intermetallic HfPdAg in Cmcm, No. 63; r²SCAN; interband part of Im ε(ω) at a photon energy of 3 eV 11; interband part of Im ε(ω) at a photon energy of 5 eV 13
niobium vanadium boride Nb3VB7 in Cmcm, No. 63; r²SCAN; interband part of Im ε(ω) at a photon energy of 0.5 eV 130; interband part of Im ε(ω) at a photon energy of 0.75 eV 78; interband part of Im ε(ω) at a photon energy of 1 eV 57; interband part of Im ε(ω) at a photon energy of 1.25 eV 40; interband part of Im ε(ω) at a photon energy of 1.5 eV 28; interband part of Im ε(ω) at a photon energy of 2 eV 22